Simulation summary

* tetragonal Ti4CoCu8Al3 [P4/mmm], (001) plane strained biaxially by +1.6%: HISS calculated electronic band gap 0.00 eV